We ran PBEsol on the band of the O-H stretch of hydrogen-bonded OH bonded to Si (one mode per cell) at the reacting site before the step Zr-O-H* + Hf(NMe2)4 → Zr-O-Hf(NMe2)3* + HNMe2 (earlier: ZrCl4 binds at O-H and loses Cl as HCl, then H2O replaces the grafted group's Cl with OH, releasing HCl (three times)) on (101)-oriented alpha-cristobalite SiO2 with 4.9 Q3 Si-OH surface sites per nm² (A_cell = 1.6 nm²) (remark: not checked against measurements) and found that its infrared intensity per cell for polarization perpendicular to the surface is 290 km/mol.